r2SCAN-D4/SMD//B3LYP-D4 gives the H2O2-induced oxidation in water of the Ge–Si linkage in a GeF3–SiH3 cluster representing SiGe (3 further explicit waters, etchant at 1 mol/L, multistep oxidation) (remark: this method missed its lab check; no saddle was found, so a constrained structure stands in for it) a Gibbs energy of the first transition state relative to the separated reactants (Si-O forms, Ge-Si breaks and 2 H transfers, 25 °C) of 28.3 kJ/mol.
ωB97M-V/C-PCM//B3LYP-D4 predicts that the aqueous cleavage of the Si-Cl bond of Si(SiH3)3-Cl (a cluster model of silicon after a halogen's etch) by F⁻ (6 further explicit waters, etchant at 1 mol/L, associative path) (remark: this method missed its lab check; no saddle was found, so a constrained structure stands in for it) has a first transition-state free energy referenced to the reactants at infinite separation (silicon–fluorine bond formation, 25 °C) of 29.8 kJ mol⁻¹ and a ΔG‡(TS2) with respect to the separated reactants for Si–Cl bond scission at 25 °C of 6.1 kJ mol⁻¹.
LC-ωPBE-D3(BJ)/SMD//B3LYP-D4 gives Si–Si bond cleavage in the silicon cluster model SiH3-SiH3 by HF in water (3 further explicit waters, etchant at 1 mol/L, associative path) (remark: this method missed its lab check; in ωB97M-V/SMD it lies below a neighboring minimum, so is no barrier from that side) a Gibbs free energy of the first transition state (Si-F bond formation and 2 H transfers) relative to the separated reactants at 25 °C of 85.0 kJ mol⁻¹.
ωB97M-V/SMD//B3LYP-D4 gives the aqueous cleavage of the Ge-Ge bond of GeH2(GeH3)-GeH3 (a cluster model of germanium) by water (helped by ethylenediamine) (3 further explicit waters, etchant at 1 mol/L, direct path with no adduct) (remark: this method missed its lab check; no saddle was found, so a constrained structure stands in for it) a Gibbs energy of the first transition state relative to the separated reactants (Ge-O forms, Ge-Ge breaks and 2 H transfers, 25 °C) of 114.6 kJ/mol.
ωB97M-V/SMD//B3LYP-D4 gives the Si(OSiH3)2(GeH3)-GeH3 + H2O2 reaction in water (Si–Ge bond oxidation, cluster model of SiGe under native oxide) (3 further explicit waters, etchant at 1 mol/L, multistep oxidation) (remark: this method missed its lab check; in ωB97M-V/SMD it lies below a neighboring minimum, so is no barrier from that side) a ΔG_TS1 referenced to the separate reactants (Si–O bond making and H transfer, T = 25 °C) of 66.5 kJ mol⁻¹.
PBE0-D3(BJ)/SMD//B3LYP-D4 predicts that the reaction in water in which HO2⁻ retains its O–O bond while cleaving the Mo–O bond of a MoO2(OH)-OMoO2OH cluster used to model MoO3 (3 further explicit waters, etchant at 1 mol/L, a path on which the metal first binds the new group) (remark: this method missed its lab check; the vibrations don't confirm a saddle; includes the metal's uptake of water; the metal may hold too few waters; forms with a further bridge, which can be much lower, were left out) has a first transition-state free energy referenced to the reactants at infinite separation (molybdenum–oxygen bond formation, 25 °C) of -78.8 kJ mol⁻¹ and a free energy at 25 °C of the third activated complex (cleavage of the Mo-O bond) with the separated reactants taken as zero of -59.2 kJ mol⁻¹.
PBE0-D3(BJ)/SMD//B3LYP-D4 predicts that H3O⁺-promoted P–O hydrolysis of the PSG cluster model PO(OH)2-OPO(OH)2 in water (3 further explicit waters, etchant at 1 mol/L, associative path) (remark: this method missed its lab check; in ωB97M-V/SMD it lies below a neighboring minimum, so is no barrier from that side; probably too high, as the hydronium must stay beside the bond) has a ΔG_TS1 referenced to the separate reactants (P–O bond making and H transfer, T = 25 °C) of 71.2 kJ mol⁻¹.
r2SCAN-D4/SMD//B3LYP-D4 gives the hydrolytic cleavage by liquid water of the Si–O bond in Si(NHSiH3)2(OH)-OSiH3 (a molecular model of SiO_xN_y) (3 further explicit waters, in pure water, associative path) (remark: this method missed its lab check; in ωB97M-V/SMD it lies below a neighboring minimum, so is no barrier from that side) a Gibbs free energy of the first transition state (Si-O bond formation and 2 H transfers) relative to the separated reactants at 25 °C of 65.8 kJ mol⁻¹ and a Gibbs energy of the Si–O cleavage/H-transfer transition state TS2 at 25 °C relative to the reactants at infinite separation of 73.6 kJ mol⁻¹.